Simulation summary

Crystal, Space group, System, Functional, Remark, Result
α-quartz SiO2, P3221, "vacancy of O, net spin 0 μB at charge 0 and 1 μB at charge -1", HSE, the same atoms are lower as another defect; such energies were too low in their lab check, vertical photoionization energy (electron release from charge -1) 2.00 eV; vertical emission energy if radiative (hole capture at charge -1) 5.82 eV
amorphous InGaZnO_x (In/Ga/Zn molar ratio 2/1/1), -, "O atom (bonded to 1 In and 2 Ga; 2.84 Å from the defect) at an O vacancy (charge 0; the missing O was bonded to 1 In, 1 Ga and 1 Zn; nearest metals Ga at 1.5 Å, In at 1.7 Å, Zn at 2.0 Å, Ga at 3.1 Å and Zn at 3.5 Å)", r²SCAN, not checked against measurements; a learned potential made the glass; with the core hole its sign may differ, initial-state O 1s binding-energy shift (relative to its element's mean in the defect-free film) 0.33 eV; initial-state O 1s binding-energy shift (relative to the same atom without the defect) -0.10 eV
hydroxylated wurtzite ZnO(0001) (5.6 bridging OH/nm²), -, "reaction O-H* + RuO4 → O-RuO3(OH)*, 1.08 nm² supercell, gas pressure 10 Pa", transition-state theory on optB88-vdW//r²SCAN+rVV10, r2SCAN+rVV10 missed its lab check on sticking probabilities; a higher saddle may lie on the way; other bonds change too; the path was followed in a higher electronic state; the polar slab has an unscreened field, log10 of the reverse rate constant in s⁻¹ (250 °C) 10.3
bare tungsten(110), -, "reaction Hf(NEtMe)4 → C12H31HfN4* + H* (by C-H scission; Hf(NEtMe)4 = tetrakis(ethylmethylamido)hafnium) at a full inhibitor layer of bis(dimethylamino)dimethylsilane (bound by SiMe2(NMe2)2 → SiC4H12N* + C2H6N*; 1.3 per nm²), 1.48 nm² supercell, gas pressure 10 Pa", transition-state theory on rev-vdW-DF2//r²SCAN+rVV10, not checked against measurements; an unconfirmed saddle; with estimated vibrations, Arrhenius activation energy of the reaction from the adsorbed state (250 °C) 1.52 eV; log10 of the rate constant of the reaction from the adsorbed state in s⁻¹ (250 °C) -5.3; log10 of the reaction probability per collision (250 °C) -19.8
elementary step SiH2Cl* + * → SiH2* + Cl* on Mo(321), -, -, harmonic transition-state theory on RPBE//rev-vdW-DF2, further bonds break past the saddle, "log10 of the forward rate constant in s⁻¹ (200 °C) 9.7; log10 of the forward rate constant in s⁻¹ (300 °C) 10.2; log10 of the forward rate constant in s⁻¹ (400 °C) 10.5; log10 of the backward rate constant in s⁻¹ (300 °C, per site at unit coverages) 0.6"
initially unpassivated aluminum (100) surface with fluorine adsorbed to an areal density of 0.8 atoms/nm², -, "reaction HF(g) → F(surface) + 1/2 H2(g), surface unit cell of 1.27 nm²", rev-vdW-DF2//r²SCAN+rVV10, r2SCAN+rVV10 missed its lab check, mean reaction energy (from zero up to this coverage) -1.48 eV
amorphous InGaZnO4 (cooled at 270 K/ps), -, "In atom (bonded to 5 O; 3.70 Å from the defect) at an O vacancy holding two H (charge 0; as two H on metals; the missing O was bonded to 3 Zn; nearest metals Zn at 1.6 Å, Zn at 2.1 Å, Zn at 2.3 Å, Zn at 3.1 Å and In at 3.7 Å)", r²SCAN, not checked against measurements; a learned potential made the glass; with the core hole its sign may differ, initial-state In 1s binding-energy shift (relative to its element's mean in the defect-free film) -0.19 eV; initial-state In 1s binding-energy shift (relative to the same atom without the defect) 0.03 eV
Nb5B6, "Cmmm, no. 65", -, RPBE//rev-vdW-DF2, not checked against measurements, harmonic enthalpy of formation at 298 K -0.800 eV/atom